When an O atom (bonded to C, and to Hf of the surface; O-C 1.27 Å, O-surface Hf 2.20 Å) of intact adsorbed dicobalt hexacarbonyl tert-butylacetylene on bare monoclinic HfO2(-111) (coverage 0.76 per nm²) is calculated with r2SCAN+rVV10 (remark: at best metastable, as a reacted form is lower), the z coordinate relative to the highest non-hydrogen atom of the slab without adsorbate is 1.3 Å.